Computed values

InN in P6_3mc, wurtzite-type, sheared along [2-1-10] on (0001) with the remaining stresses relaxed to zero | RPBE (remark: not checked against measurements) | shear strain (engineering) at peak stress: 28 %
TiSi2 in Cmcm, C49 structure, axes a < c < b, in shear on (010) along [001], other stresses relaxed | GGA-PBEsol (remark: not checked against measurements) | shear strain (engineering) at peak stress: 18.5 %
WSe2 in P63/mmc, 2H polytype, in shear on (10-10) along [-12-10], other stresses relaxed | optB88-vdW (remark: not checked against measurements) | shear strain (engineering) at peak stress: 21 %
Ti2AlC in P6_3/mmc, MAX phase, [2-1-10] shear in the (0001) plane with the other five stress components relaxed | GGA-PBEsol (remark: not checked against measurements) | shear strain (engineering) at peak stress: 14 %